DFT results

compound, space group, method, result
Cu2MgMn3O8, P4332, r²SCAN+U, size of the Mg NMR quadrupolar coupling CQ 6.38 MHz; Mg NQR frequency ν_NQR (highest line) 1.92 MHz; Vzz(Mn) -1.64 ×10²¹ V/m²; asymmetry parameter of the electric field gradient at Mn 0.73; size of the Mn NMR quadrupolar coupling CQ 13.1 MHz; Mn NQR frequency ν_NQR (highest line) 3.62 MHz
Er4Rh7Ge6, Im-3m, r²SCAN, volume per atom 16.8 Å^3/atom
Ac2NHTe, "I-4m2, #119", r²SCAN, energy separation between the two highest valence bands 0.59 eV
Ti3MnCaSr3O12, "Pma2, #28", r²SCAN+U shifted to the HSE06 gap, refractive index na at 589 nm 2.44; b-axis refractive index at 589 nm 2.38; RI at 589 nm (along c) 2.38